SOGGA11-X predicts that Zn4Se3Te (space group Pmm2, #25) (under +3.6% shear between [100] and [001]) has a computed band gap of 3.89 eV. DFT-HSE06 predicts that LuSi (space group Cmcm, #63) (remark: without LO-TO splitting) has a top optical phonon of 366 cm-1. rSCAN predicts that Be2Zn2Se3Te (space group R3m, #160) has a volume of 21.4 Å³/atom. DFT-r2SCAN gives CsAgPo (space group P4/nmm, #129) (+2% (001) biaxial strain) an energy relative to the unstrained cell of 2.599 meV/atom and a mean in-plane stress, positive in tension of 0.558 GPa. DFT-HSE06 predicts that ZrTiMoN3 (space group P312, #149) has a density of states within about 0.4 eV of the Fermi level of 0.293 states/eV per atom. HSE06+D3(BJ) gives Nb2ZnCl6 (space group C2/m, #12) (in the Nb2CdCl6 lattice) a density of states within about 0.2 eV of the Fermi level of 0.227 states/eV per atom. DFT-r2SCAN gives BeZnSeTe (space group Pmm2, #25) (under uniaxial strain of +1% in the [001] direction) a computed band gap of 1.90 eV. vdW-DF2 predicts that AlScIn2N4 (space group Cm) has a mean electron mass of 0.20 m_e.